Calculated properties

ordered SnTe₀.₅Se₁.₅ (space group Pm, monoclinic) by r2SCAN+rVV10 -> field gradient Vzz (Te) 5.34 ×10²¹ V/m², field gradient's asymmetry (Te) 0.37
Cs₄CaBr₆ (space group R-3c, rhombohedral) by r2SCAN+rVV10 shifted to the HSE06 gap -> refractive index at long wavelengths 1.68, electronic permittivity 2.82, refractive index at 589 nm 1.71, birefringence at long wavelengths 0.010, birefringence at 589 nm 0.011, Abbe number 37